Simulation summary

Crystal; Symmetry; Case; Theory; Remark; Result
amorphous SiO2 with 4.1 OH per nm²; -; "C atom (in a molecule with no bond to the surface; bonded to O and Ru; C-O 1.17 Å, C-Ru 1.86 Å) of intact adsorbed tricarbonyl(1,3-cyclohexadiene)ruthenium, coverage 0.69 per nm²"; HSE06 ΔSCF on r2SCAN+rVV10 geometries; "its lab check passed, but had no case like this; one small patch, and a learned potential made the glass; the surface is metastable, as it has a lower form"; C 1s core ionization energy (relative to the vacuum level of the surface with no adsorbate, calibrated using one experimental peak) 293.20 eV
bare TiN(100); -; "reaction Ru(EtCp)(dmpd) → Ru(EtCp)* + dmpd* (Ru(EtCp)(dmpd) = (2,4-dimethylpentadienyl)(ethylcyclopentadienyl)ruthenium) at a full inhibitor layer of butanethiol (bound by BuSH → C4H9S* + ½ H2; 5.6 per nm²), less one molecule per cell,, 1.78 nm² cell, gas at 10 Pa"; transition-state theory on optB88-vdW//r2SCAN+rVV10; "not checked against measurements; from a constrained structure, not a true saddle; its electronic state is in doubt; the final products' energy is unknown; the inhibitors move aside, over an unknown barrier; the reference layer relaxed to a lower form; with estimated vibrations"; "log10 of the site-normalised net rate (s⁻¹) at 150 °C, parallel reactions not considered -95.0; log10 of the site-normalised net rate (s⁻¹) at 250 °C, parallel reactions not considered -77.1; log10 of the site-normalised net rate (s⁻¹) at 350 °C, parallel reactions not considered -65.0"
substrate-free HfO2 film 8 cation layers thick, cut parallel to the (112) plane of the tetragonal P42/nmc crystal; -; planes indexed using lattice constants 3.6, 3.6, 5.2 Å, after adsorption of 1 H2O on each face of the 36 Å² cell; LDA on r2SCAN+rVV10 geometries; not checked against measurements; relative energy of the parent bulk polymorph, referenced to bulk monoclinic P21/c 114.6 meV per cation
Si; -; tungsten in an interstitial position; r2SCAN with HSE06 band edges; a lower state may be missing; "zero-phonon line energy E_ZPL for capture of an electron by the defect with charge +1 0.72 eV; relaxation energy for electron capture in charge state +1 0.09 eV; average phonon energy ⟨ħω⟩ for electron trapping at a defect of charge +1 36 meV; lower bound on the HR factor for electron capture at charge +1 2.4; classical electron capture barrier ΔEb (initial charge +1) 1.19 eV; emission bandwidth at 300 K for electron capture by a center of charge +1 0.17 eV"
Σ27 (115)[1-10] symmetric tilt grain boundary in fcc Cu; -; -; PBEsol + Landauer transport; "the same calculation in r2SCAN missed its lab check; may depend on the cell's size; the boundary changed form in its last relaxation"; "AR 0.122 fΩ m²; mean electron reflection probability 12.1 %; Landauer–Büttiker conductance per unit area 0.9956 ×10¹⁵ S/m²"
single K atom on free-standing monolayer 1H-WS2 with a single W vacancy; -; -; r2SCAN+rVV10; not checked against measurements; penetration barrier through the sheet from the landing site 3.07 eV
cubic C; Fd-3m; perfect a/2⟨110⟩ edge dislocation with a ⟨110⟩ line on {001}, Burgers vector 1/2⟨110⟩, line along ⟨110⟩, glide plane (001), core structure: 5/7 ring, dipole array with cores 12 Å apart; r2SCAN; "not checked against measurements; depends a little on where the elastic correction puts the line; the crystal between the cell's cores is strongly sheared"; dislocation core energy per unit length (core radius rc = b) 0.483 eV/Å
gas-phase reaction GeCl3(NHEt) → GeHCl3 + HN=CHMe; -; -; PBE0-D3(BJ); not checked against measurements; "298 K reaction enthalpy 119.1 kJ/mol; ΔS of reaction at T = 298 K and p = 1 bar 159 J/(mol K)"
uncovered (111) face of rhodium; -; Cl atom (bonded to H, and to Rh of the surface) of intact adsorbed HCl, areal coverage of 1.01 per square nanometer; RPBE ΔSCF on r2SCAN+rVV10 geometries; "not checked against measurements; at best metastable, as a reacted form is lower"; Cl 2p3/2 binding energy shift relative to Cl bonded to H in gas-phase HCl (work function of the adsorbate-free surface added) -2.10 eV
Ru; -; migration of the boron interstitial, path: the lowest for long-range travel along one line; PBEsol; "a rival form or path lies close; this method missed its lab check"; "activation energy for migration under hydrostatic strain, volume change -1.5% 1.903 eV; activation energy for migration under hydrostatic strain, volume change +1.5% 1.776 eV; migration energy at -2% biaxial strain in the (001) plane 2.517 eV; migration energy at +2% biaxial strain in the (001) plane 1.269 eV; diffusion barrier under uniaxial [100] loading, strain -1% 1.939 eV; diffusion barrier under uniaxial [100] loading, strain +1% 1.714 eV"
an extra Ru atom in hydrogenated amorphous silicon nitride (SiN:H) with 20% H; -; charge +2, Fermi level at mid-gap, mean over cells' lowest sites; PBEsol on r2SCAN geometries; "not checked against measurements; the glass is a bond-switching model; the glass settled further in some cells"; "E_sol (ref. bulk Ru) 3.83 eV; solution energy with a gas-phase Ru atom as reference -3.93 eV"
an isolated pair of neutral Mn and Ge atoms; -; lowest electronic state found, relative to the separate atoms; scalar-relativistic PBE0; not checked against measurements; "two-body interaction energy at 0.25 Å separation 8475.2 eV; two-body interaction energy at 0.3 Å separation 5506.5 eV; two-body interaction energy at 0.35 Å separation 3790.2 eV; two-body interaction energy at 0.4 Å separation 2598.6 eV; two-body interaction energy at 0.45 Å separation 1791.7 eV; two-body interaction energy at 0.5 Å separation 1270.2 eV"
cubic K; Fm-3m; r2SCAN-optimized geometry; PBEsol; -; "specific Sharvin conductance, (001) plane 0.326 ×10¹⁵ S/m²; specific Sharvin conductance, (110) plane 0.327 ×10¹⁵ S/m²; specific Sharvin conductance, (111) plane 0.326 ×10¹⁵ S/m²"
HF2⁻ attack on cluster-modeled low-k organosilicate (SiF3-CH3) in water with Si-C bond rupture; -; no further explicit waters, etchant at 1 mol/L, associative path; r2SCAN-D4/SMD//B3LYP-D4; "this method missed its lab check; the change with temperature is unreliable; with so few waters the separated reactants lie too high, so the etchant seems too reactive"; log10 of the reaction rate per bond in 1/s from the Eyring equation at 80 °C with 1 M etchant -1.8
hexagonal AlAuLu; P-62m; r2SCAN-optimized geometry; LAK + Boltzmann transport with a constant mean free path; "the same calculation in r2SCAN missed its lab check; so anisotropic that a polycrystal's value can lie far from the mean"; "Hall carrier concentration nH at 295 K (from the magnitude of the mean RH) 1.46 ×10²² cm⁻³; μH(295 K) per nm of mean free path 2.67 cm2/V·s"
cubic AlRu; Pm-3m; antisite mixing between the sublattices, long-range order parameter S = 0.00, with 1 fully ordered and 0 fully disordered; PBEsol; "run without spin, though such a defect may be magnetic; a cell changed shape, which a film might not allow"; "N(EF) 0.67 states/(eV atom); energy per atom relative to the perfect crystal 0.326 eV/atom"
rutile TiO2 with 1 La_Ti and 1 H_i per 8-f.u. cell; -; lowest-energy config. found, stress σ = 0, s.g. P1; r2SCAN+rVV10; "not checked against measurements; the rutile cell is partly reconstructed"; "effective CN of La atoms 5.9; maximum displacement of lanthanum atoms from their ideal sites 0.52 Å; maximum displacement of oxygen atoms from their ideal sites 0.53 Å; ⟨H–X⟩ bond length 0.968 Å; length of the shortest bond to any hydrogen atom 0.968 Å; effective CN of H atoms 1"
cubic AlIn3As4; P-43m; iron substituting for indium, alloy with an ordered atomic arrangement; r2SCAN+rVV10 with HSE06 band edges; this method missed its lab check on levels; "ZPL (h⁺ capture at q = -1) 0.80 eV; relaxation energy for hole capture in charge state -1 0.07 eV; emission FWHM at 300 K for hole capture in charge state -1 0.14 eV"
WZ GaN(0001) between (0001)-oriented cobalt plates with no voltage across them; -; 8 cation planes thick, hcp Co strained to fit the film, abrupt single-domain model; PBEsol on r2SCAN+rVV10 geometries; "the same calculation in r2SCAN+rVV10 missed its lab check; an electrode reconstructed; includes any change in the interface's bonding"; switching-induced shift of the electron injection barrier (P away from minus toward the electrode) -0.44 eV
second intermediate in the aqueous oxidation of the Si-Si bond of Si(SiH3)2F-SiH3 (a cluster model of silicon) by HO2⁻; -; "3 further explicit waters, etchant at 1 mol/L, multistep oxidation; at this point: with the bond whole"; B3LYP-D4/C-PCM; -; Si–Si distance to the leaving group 2.373 Å
gaseous thiophene; -; -; ωB97M-V without VV10//ωB97X-D3(BJ); not checked against measurements; isotropic static electronic polarizability 9.48 Å³
H2SO4-mediated hydrolytic B-O cleavage of B(OH)2-OSi(OH)3 (a cluster representing borosilicate glass) in water; -; explicit solvation by 3 extra waters, 1 molar etchant in preassociated form, associative channel; LC-ωPBE-D3(BJ)/SMD//B3LYP-D4; "this method missed its lab check; in ωB97M-V/SMD it lies below a neighboring minimum, so is no barrier from that side"; TS2 free energy vs. free reactants (2 H transfers, 25 °C) 40.7 kJ/mol
single gas-phase pair of neutral Ar and Sr atoms; -; in the lowest electronic state located; scalar-relativistic r2SCAN; -; "energy of the HOMO with the atoms 0.6 Å apart -5.36 eV; energy of the HOMO with the atoms 0.7 Å apart -4.71 eV; energy of the HOMO with the atoms 0.8 Å apart -3.13 eV; energy of the HOMO with the atoms 0.9 Å apart -2.04 eV; energy of the HOMO with the atoms 1 Å apart -2.99 eV; energy of the HOMO with the atoms 1.1 Å apart -2.70 eV"
monoclinic ZnGaInO4; P2/m; defect pair of aluminum substituting for zinc and a vacant oxygen site, cation-ordered structure, O site coordinated by 3 In + 1 Zn (mean distance 2.12 Å), total magnetic moment 0 μB for q = +3 and 1 μB for q = +2; DD-r2SCAN + one-dimensional multiphonon theory with HSE06 coupling; "one charge is never the lowest (negative U); the pair isn't bound at some charges; from an extrapolated curve; near or past the s-wave limit, so it only shows fast capture; such values missed their lab check badly, and real capture can be far faster"; electron capture cross section by direct multiphonon emission at 300 K for the defect in charge state +3 1.6e-11 cm²